Computed values

MgTiO₃ (magnesium titanium oxide) (#2), (100) slab, slab thickness = 15.1 Å | r²SCAN | calculated band gap 3.98 eV; vs measured: bulk MgTiO3 (R-3): band gap = 3.7 eV (298 K)
K₂PdSe₂ (potassium palladium selenide) (#36) | r²SCAN+SOC | calculated band gap 1.19 eV